Computed values

LaUCd2Sb2O2 [P4mm] was studied in r2SCAN, where its avg. Bader charge (La) equals 1.98 e, its avg. Bader charge (U) equals 2.04 e, its avg. Bader charge (Cd) equals 0.29 e, its avg. Bader charge (Sb) equals -0.93 e and its avg. Bader charge (O) equals -1.37 e.
Within r2SCAN+rVV10, Tl6SBr4 [P4/mnc] is found to have an avg. Bader charge (Tl) of 0.61 e, an avg. Bader charge (S) of -0.98 e and an avg. Bader charge (Br) of -0.66 e.
TiTaRh2 [P4/mmm] was studied in r2SCAN, where its avg. Bader charge (Ti) equals 1.48 e, its avg. Bader charge (Ta) equals 1.05 e and its avg. Bader charge (Rh) equals -1.26 e.
Within r2SCAN, Ag2Au5Ga [Pbam] is found to have an avg. Bader charge (Ag) of 0.27 e, an avg. Bader charge (Au) of -0.26 e and an avg. Bader charge (Ga) of 0.75 e.
NiCu [Cmmm] was studied in r2SCAN, where its avg. Bader charge (Ni) equals -0.05 e and its avg. Bader charge (Cu) equals 0.05 e.
La3Cu4As4O2 [I4/mmm] was studied in r2SCAN, where its avg. Bader charge (La) equals 1.86 e, its avg. Bader charge (Cu) equals 0.14 e, its avg. Bader charge (As) equals -0.86 e and its avg. Bader charge (O) equals -1.35 e.
Ba3Mg2Zn4 [C2/m] was studied in r2SCAN, where its avg. Bader charge (Ba) equals 1.10 e, its avg. Bader charge (Mg) equals 0.96 e and its avg. Bader charge (Zn) equals -1.30 e.
Within r2SCAN, ScTiN2 [R-3m] is found to have an avg. Bader charge (Sc) of 1.79 e, an avg. Bader charge (Ti) of 1.91 e and an avg. Bader charge (N) of -1.85 e.
Within r2SCAN, V6NS2 [C2/m] is found to have an avg. Bader charge (V) of 0.80 e, an avg. Bader charge (N) of -1.71 e and an avg. Bader charge (S) of -1.55 e.
Ta2IrS6 [C2/m] was studied in r2SCAN+rVV10, where its avg. Bader charge (Ir) equals 0.44 e, its avg. Bader charge (Ta) equals 2.08 e and its avg. Bader charge (S) equals -0.77 e.
Within r2SCAN, La6MgNi2 [Immm] is found to have an avg. Bader charge (La) of 0.64 e, an avg. Bader charge (Mg) of -0.53 e and an avg. Bader charge (Ni) of -1.64 e.
DyPtF7 [P21/c] was studied in r2SCAN, where its avg. Bader charge (Dy) equals 2.43 e, its avg. Bader charge (Pt) equals 2.11 e and its avg. Bader charge (F) equals -0.65 e.
Within r2SCAN, KRh2P2 [I4/mmm] is found to have an avg. Bader charge (K) of 0.80 e, an avg. Bader charge (Rh) of -0.13 e and an avg. Bader charge (P) of -0.27 e.
Within r2SCAN, MgNiZn2 [I4/mmm] is found to have an avg. Bader charge (Mg) of 1.58 e, an avg. Bader charge (Ni) of -0.84 e and an avg. Bader charge (Zn) of -0.37 e.
Within r2SCAN, La3Co4Ge4 [I-43m] is found to have an avg. Bader charge (La) of 1.38 e, an avg. Bader charge (Co) of -0.27 e and an avg. Bader charge (Ge) of -0.77 e.
FeMoO4F [P4/nmm] was studied in r2SCAN+U, where its avg. Bader charge (Fe) equals 2.09 e, its avg. Bader charge (Mo) equals 2.83 e, its avg. Bader charge (O) equals -1.04 e and its avg. Bader charge (F) equals -0.77 e.
Within r2SCAN, RhPdSn6 [C2/m] is found to have an avg. Bader charge (Rh) of -0.85 e, an avg. Bader charge (Pd) of -0.75 e and an avg. Bader charge (Sn) of 0.27 e.
Within r2SCAN, LaScNi2 [Amm2] is found to have an avg. Bader charge (La) of 1.09 e, an avg. Bader charge (Sc) of 1.45 e and an avg. Bader charge (Ni) of -1.27 e.
Within r2SCAN, W2RuIr5 [Amm2] is found to have an avg. Bader charge (W) of 1.29 e, an avg. Bader charge (Ru) of -0.03 e and an avg. Bader charge (Ir) of -0.51 e.
La5Pt2Sn [I4/mcm] was studied in r2SCAN, where its avg. Bader charge (La) equals 1.21 e, its avg. Bader charge (Pt) equals -2.03 e and its avg. Bader charge (Sn) equals -1.99 e.
Within r2SCAN, ordered AgGa0.5Al1.5 [P63/mmc] is found to have an avg. Bader charge (Ag) of -0.82 e, an avg. Bader charge (Ga) of -0.80 e and an avg. Bader charge (Al) of 0.81 e.
Within r2SCAN, Mn2Rh9Pd [P4/mmm] is found to have an avg. Bader charge (Mn) of 0.92 e, an avg. Bader charge (Rh) of -0.20 e and an avg. Bader charge (Pd) of -0.06 e.
Within r2SCAN, Ba2Au3Sn [Imm2] is found to have an avg. Bader charge (Ba) of 1.35 e, an avg. Bader charge (Au) of -0.84 e and an avg. Bader charge (Sn) of -0.20 e.
Ca2BiS [R-3m] was studied in r2SCAN+rVV10, where its avg. Bader charge (Ca) equals 1.44 e, its avg. Bader charge (Bi) equals -1.33 e and its avg. Bader charge (S) equals -1.56 e.
Within r2SCAN, CuAlTeSe [Cc] is found to have an avg. Bader charge (Cu) of 0.32 e, an avg. Bader charge (Al) of 2.09 e, an avg. Bader charge (Te) of -1.11 e and an avg. Bader charge (Se) of -1.31 e.
Ba3In2 [P43212] was studied in r2SCAN, where its avg. Bader charge (Ba) equals 1.03 e and its avg. Bader charge (In) equals -1.54 e.
Within r2SCAN, IrTlPbH6 [P3m1] is found to have an avg. Bader charge (Ir) of 0.09 e, an avg. Bader charge (Tl) of 0.63 e, an avg. Bader charge (Pb) of 1.04 e and an avg. Bader charge (H) of -0.29 e.
Within r2SCAN, Ca3Ni2Si7 [Cmmm] is found to have an avg. Bader charge (Ca) of 1.32 e, an avg. Bader charge (Ni) of -0.85 e and an avg. Bader charge (Si) of -0.32 e.
CeCoGe [P4/nmm] was studied in r2SCAN, where its avg. Bader charge (Ce) equals 1.26 e, its avg. Bader charge (Co) equals -0.32 e and its avg. Bader charge (Ge) equals -0.95 e.
Within r2SCAN+rVV10, Tl3Pr2AcS6 [C2/m] is found to have an avg. Bader charge (Tl) of 0.60 e, an avg. Bader charge (Pr) of 1.95 e, an avg. Bader charge (Ac) of 2.05 e and an avg. Bader charge (S) of -1.29 e.
Within r2SCAN, La2Ag3AuAl4 [P-4m2] is found to have an avg. Bader charge (La) of 1.54 e, an avg. Bader charge (Ag) of -1.79 e, an avg. Bader charge (Au) of -1.98 e and an avg. Bader charge (Al) of 1.06 e.
Within r2SCAN, Pr2Rh3Ge5 [Ibam] is found to have an avg. Bader charge (Pr) of 1.58 e, an avg. Bader charge (Rh) of -0.81 e and an avg. Bader charge (Ge) of -0.14 e.